{"compound": "the reaction Rh(hfac)(CO)2* + O* → Rh(hfac)(CO)* + CO2* on Rh(111) precovered with 7.6 O per nm²", "system": "1.57 nm² cell, hfac: hexafluoroacetylacetonate", "method": "rev-vdW-DF2", "remark": "the layer has a lower arrangement that the search missed; the layer rearranges into a higher form than its reference, and a lower one may exist; the search may have missed a lower arrangement of the layer; the barrier may be too low, as DFT didn't follow the whole path; DFT didn't follow the whole path", "Rh-C distance in the transition state (breaking bond) [Å]": 2.15, "C-O distance in the transition state (forming bond) [Å]": 1.83, "magnitude of the transition state's imaginary frequency (rigid slab) [cm-1]": 344, "net Bader charge on the adsorbate in the transition state [e]": -0.67, "zero-point correction to the forward barrier [eV]": -0.04}